Computed values

We ran HSE06 on an O vacancy in the interfacial region of orthorhombic HfO₂(100) on amorphous Al₂O₃ (interface 2, 4.6 Å deep in orthorhombic HfO₂, Hf coordination 3) (remark: one site in one model; a metastable level; this method missed its lab check) and found that its vertical trap level above E_V of orthorhombic HfO₂ for charge 0 to -1 is 6.18 eV, its relaxation energy after the vertical transition from charge 0 to -1 is 0.71 eV, its vertical trap level above E_V of orthorhombic HfO₂ for charge -1 to 0 is 4.53 eV, its relaxation energy after the vertical transition from charge -1 to 0 is 0.94 eV and its mass-weighted distortion ΔQ (0/-1) is 3.3 amu^½ Å.